## rhombohedral Ca2CdNpO6 [R3, rhombohedral], 237Np Mössbauer spectrum
r2SCAN results
neptunium isomer shift referenced to NpAl2: -62 mm/s

## Bi2Cu2PuO4S2 [I4/mmm]
HSE06 results
calculated band gap: 0.28 eV